lanthanum tantalum oxide LaTaO4 (space group I41/a), (101)-oriented surface, 14.6 Å film by SevenNet-l3i5+D3(BJ) (machine-learned potential) => specific surface energy 1.10 J/m²
(11-20) Nb2CSb surface (space group R-3m), 9.8 Å film by hybrid DFT (HSE06) (remark: doubtful: it includes the strain energy of another functional's geometry) => specific surface energy 2.03 J/m²
vanadium molybdenum boride VMo2B2 (space group P4/mbm), (101)-oriented surface, 6.9 Å film by DFT (LDA) (remark: doubtful: it includes the strain energy of another functional's geometry) => specific surface energy 4.11 J/m²
celestine (SrSO4) (space group Pnma), (001) surface, 6.9 Å film by MACE-MPA-0 (machine-learned potential) => specific surface energy 0.48 J/m²
MnPd4Cu4 intermetallic (space group I4/mmm), (110)-oriented surface, 11.1 Å film by HISS (remark: doubtful: it includes the strain energy of another functional's geometry) => specific surface energy 1.38 J/m²
lanthanum nickel tin phosphide LaNi2SnP (space group P4/nmm), (100)-oriented surface, 6.4 Å film by hybrid DFT (HSE06) (remark: doubtful: it includes the strain energy of another functional's geometry) => specific surface energy 1.09 J/m²
molybdenum nickel silicide MoNi2Si2 (space group P4/mbm), (100)-oriented surface, 10.1 Å film by DFT (r2SCAN) => specific surface energy 2.39 J/m²
AgCu3Ni2Sn2 intermetallic (space group R-3m), (11-20)-oriented surface, 6.4 Å film by MACE-MPA-0 (machine-learned potential) => specific surface energy 0.89 J/m²
Ti2CoZn intermetallic (space group P4/mmm), (110)-oriented surface, 6.3 Å film by DFT (PBEsol) => specific surface energy 1.97 J/m²
scandium sulfide Sc2S3 (space group R-3c), (10-10)-oriented surface, 3.7 Å film by DFT (r2SCAN) => specific surface energy 0.51 J/m²
Rh2In5 intermetallic (space group C2/m), (110)-oriented surface, 11.1 Å film by DFT (LDA) (remark: doubtful: it includes the strain energy of another functional's geometry) => specific surface energy 1.30 J/m²
Ir2NiO6 (space group P42/mnm), (101) surface, 8.0 Å film by optB88-vdW (remark: doubtful: it includes the strain energy of another functional's geometry) => specific surface energy 2.58 J/m²